- Ca2NiO3Cl (P4/nmm): r2SCAN+U+rVV10 Fermi-level density of states 0.15 per eV per atom